## the reaction Ni(Me-amd)2* → Ni(CH3NC(CH3)NCH2)(Me-amd)* + H* on Al/Ni-terminated NiAl(110) precovered with 7.3 CH3 per nm², 1.64 nm² cell, Me-amd: N,N'-dimethylacetamidinate
harmonic transition-state theory on r²SCAN+rVV10//rev-vdW-DF2 results
remark: the same calculation in rev-vdW-DF2 missed its lab check on clean surfaces' barriers; the surface itself rearranges; a bond is so stretched that an adsorbate may be little more than its pieces; the layer rearranges into a higher form than its reference, and a lower one may exist; the barrier may be far too high, as the path may not begin at the reactant's lowest pose; may be too fast, as any rise to the separated fragments isn't counted
log10(k_f/s⁻¹) at 200 °C: -2.7
log10(k_f/s⁻¹) at 300 °C: 0.0
log10(k_f/s⁻¹) at 400 °C: 1.8